Computed values

When CH₃CH₂CH₂* on NiSi(010) (Ni/Si termination, cell with b < a < c) is calculated with rev-vdW-DF2 (remark: this method missed its lab check), the formation energy (against CH4(g) and H2(g)) is 0.91 eV.

We ran transition-state theory with Eckart tunneling on ωB97M-V//ωB97X-D3(BJ) on the insertion SiH₂Cl₂(g) + SiF₂(g) → SiH₂ClSiClF₂(g) (remark: this method missed its lab check on rates; may be far slower at low pressure) and found that its log10 of the reaction probability per collision (100 °C, high-pressure limit) is -14.6, its log10 of the reaction probability per collision (200 °C, high-pressure limit) is -12.6, its log10 of the reaction probability per collision (300 °C, high-pressure limit) is -11.3 and its log10 of the reaction probability per collision (400 °C, high-pressure limit) is -10.3.

We ran ωB97M-V//ωB97X-D3(BJ) on the prereaction complex for CH₃C(O)OH(g) + Si(OCH₃)(OSiH₃)₃(g) → Si(OH)(OSiH₃)₃(g) + CH₃OC(CH₃)O(g) (singlet; second reactant: a molecular model of a methoxy group; surface modeled: silica) (remark: not checked against measurements) and found that its enthalpy at 298 K relative to the separated reactants is -46.3 kJ/mol.

When the gas-phase reaction AsMe2(OSiMe3) → AsMe2 + OSiMe3 is calculated with CCSD(T)//PBE0-D3(BJ) (remark: not checked against measurements), the bond dissociation enthalpy at 298 K is 369.6 kJ/mol.

When the reaction WF6 → WF5* + F* at a full inhibitor layer of (dimethylamino)trimethylsilane (bound by SiMe3(NMe2) + H* → SiC3H9* + C2H7N; 2.8 per nm²) on amorphous SiO₂ with 4.1 OH/nm² (A = 1.45 nm², P = 10 Pa) is calculated with transition-state theory on optB88-vdW//r2SCAN+rVV10 (remark: not checked against measurements; from a constrained structure, not a true saddle; includes a rearrangement of the surface; one patch of a glass that a learned potential made; the slab has a lower form; with estimated vibrations), the log10 of the rate constant of the reaction from the adsorbed state in s⁻¹ (400 °C) is 3.4.

We ran PBEsol on r2SCAN+rVV10 geometries on perovskite SrTiO3 with 1 Mg for Ti and 2 Ta for Ti in 4 formula units (lowest arrangement found, stress-free, space group P-1, pseudocubic axes a ≤ b ≤ c) (remark: not checked against measurements; its symmetry isn't settled) and found that its mean Born effective charge of Ti along a is 6.93 e, its mean Born effective charge of Ti along b is 6.83 e, its mean Born effective charge of Ti along c is 7.05 e, its mean Born effective charge of Mg along a is 2.59 e, its mean Born effective charge of Mg along b is 2.63 e and its mean Born effective charge of Mg along c is 2.57 e.

When polar orthorhombic (Pca21) Hf0.5Zr0.5O2 with Al on 6.25% of the cation sites, compensating vacancies on 1.56% of the O sites and uncompensated vacancies on 3.12% of the O sites (stress-free, one quasi-random Hf15Zr15Al2O61 cell, uniform polarization reversal with oxygen crossing the cation planes, through Pbcm) is calculated with r2SCAN+rVV10 (remark: this method missed its lab check; real films switch at far lower fields), the intrinsic coercive field from the path's steepest slope (forward) is 18.2 MV/cm and the intrinsic coercive field from the path's steepest slope (backward) is 13.8 MV/cm.

When gaseous TaCl5(NCMe) (name: (acetonitrile)pentachlorotantalum) is calculated with ωB97X-D3(BJ), the shortest Ta-Cl distance (center to ligand) is 2.261 Å, the longest Ta-Cl distance (center to ligand) is 2.326 Å, the Ta-N distance is 2.292 Å, the smallest Cl-Ta-Cl angle is 89 degrees, the largest Cl-Ta-Cl angle is 165 degrees and the smallest Cl-Ta-N angle is 82 degrees.